Crystal	Symmetry	Functional	Magnetic moment per atom [μB/atom]
Mg2Zr3	P-3m1	DFT-r2SCAN	0.00
RaPaF7	P2_1/m	DFT-r2SCAN	0.00
vacancy-ordered double perovskite Rb2PtBr6	Fm-3m	r2SCAN+rVV10	0.00
GdNiAl2	Cmcm	DFT-r2SCAN	1.84